{"compound": "sapphire (Al₂O₃)", "system": "nitrogen substitutional on oxygen next to a zirconium substitutional on aluminum (N_O–Zr_Al), charge 0, C1 symmetry, local vibrational mode: the only one, mainly a stretch of Zr-N", "method": "r²SCAN", "remark": "its lab check passed, but had no case like this", "harmonic wavenumber shift Δν for ¹⁵N-for-¹⁴N substitution at the defect's nitrogen atom [1/cm]": -25.1}
{"compound": "HfO2", "space_group": "Pca21", "system": "Y on Hf's site next to a vacancy of O, charge 0, spin 1/2, on the O site with 3 Hf at a mean 2.10 Å, about C1 symmetry, nucleus: O with 4 Hf at 2.09 to 2.33 Å, 2.2 Å from the atom with the most spin", "method": "HSE06", "remark": "the electron may be partly the host's own", "smallest-magnitude principal value of the ¹⁷O hyperfine tensor [MHz]": -11.3, "principal component of A(¹⁷O) with the second-largest magnitude [MHz]": -11.4, "¹⁷O A-tensor eigenvalue of largest magnitude [MHz]": -25.8, "A_iso^core(¹⁷O) [MHz]": 3.22}
{"compound": "interstitial oxygen in amorphous indium gallium zinc oxide (In:Ga:Zn = 1:1:4)", "system": "site stable as a peroxide at charge 0, O coordinated by Zn (2.00 Å) and In (2.20 Å), its partner O by Zn (1.97 Å) and Zn (1.99 Å), with EF at the CBM and the chemical potential taken from ½O₂", "method": "HISS", "remark": "a learned potential made the glass; not checked against measurements, and a related check on crystals missed; a single hole may be bound too weakly; one site in one model; includes a lasting rearrangement of the glass; a lower form of another sort isn't counted", "charged-state formation energy (q = -1) [eV]": -0.57}
{"compound": "beta-Si₃N₄", "space_group": "P6₃/m", "system": "boron substitutional on silicon next to a carbon substitutional on nitrogen (B_Si–C_N), 3-fold Si-coordinated N site, mean distance 1.74 Å, total magnetic moment 1 μB for q = -1 and 0 μB for q = -2, metastable configuration for q = -1", "method": "DD-r2SCAN", "remark": "the pair isn't bound at some charges", "ε(1-/2-) − Ev [eV]": 3.76, "Ec − ε(1-/2-) [eV]": 3.19}
{"compound": "ALD surface step RuF* + H* → Ru* + HF* on the Al/Ru-terminated RuAl(110) slab", "method": "rev-vdW-DF2", "remark": "the saddle is only one stage's, and another may be higher; DFT didn't follow the whole path", "Ru-F separation at the saddle point for the dissociating bond [Å]": 2.14, "TS F···H distance (bond formation) [Å]": 1.30, "magnitude of the TS imaginary frequency with the slab atoms held fixed [1/cm]": 1079, "total net Bader charge of the adsorbed species in the TS geometry [e]": -0.78, "zero-point energy contribution to the forward activation barrier [eV]": -0.08}
{"compound": "Rh", "space_group": "Fm-3m", "system": "W solute atom at the (111) surface, W_ad bound to the close-packed B-step with a triangular microfacet, one adatom per 8.0 Å step length, non-reconstructed (332) vicinal slab, 12.3 Å terraces", "method": "RPBE on rescaled PBEsol geometries", "μ(W) [μ_B]": 0.0}
{"compound": "Ru", "space_group": "P6₃/mmc", "system": "(0001) cleavage through a layer of substitutional Co on Ru sites, Co areal density 5.26 nm⁻², i.e. 1 per 3 in-plane primitive cells, uncharged cell, interlayer spacing 2.13 Å at the cut", "method": "PBEsol on rescaled r2SCAN geometries", "remark": "not checked against measurements; may be of another magnetic state", "relaxed work of separation W_sep (both surfaces combined) [J m⁻²]": 5.93}
{"compound": "aqueous Ga-N scission with H₃PO₄ as the etching species (GaCl₂(H₂O)-NH₂ cluster for GaN)", "system": "3 extra explicit H2O, [etchant] = 1 M, incoming ligand coordinates to the metal first", "method": "r2SCAN-D4/SMD//B3LYP-D4", "remark": "this method missed its lab check; the change with temperature is unreliable; the metal has fewer neighbors than in many solids, so may react far more easily than its film; the metal may hold too few waters; ωB97M-V's barriers on metals are below measured ones", "log10(k_Eyring/s⁻¹) per bond at 80 °C with 1 mol/L etchant": 6.2, "log10(k_Eyring/s⁻¹) per bond at 160 °C with 1 mol/L etchant": 6.0}